AlGa$_{3}$O$_{16}$Sm$_{4}$Sr$_{4}$ in Cm, #8, (110) surface plane
functional: band alignment in G0W0 (on r²SCAN's bands)
remark: about 0.8 eV less on a face of like energy; 4f levels left out
ionisation energy by G0W0: 7.69 eV
electron affinity by G0W0: 1.43 eV
barrier for holes from CdTe by G0W0 at the most stable face: 1.40 eV
limiting barrier from CdTe by G0W0: 1.40 eV

Au$_{2}$BeFHO$_{4}$ in Cmcm, #63, (010) surface plane
functional: band alignment in G0W0 (on r²SCAN's bands)
ionisation energy by G0W0: 9.63 eV
electron affinity by G0W0 at the most stable face: 6.17 eV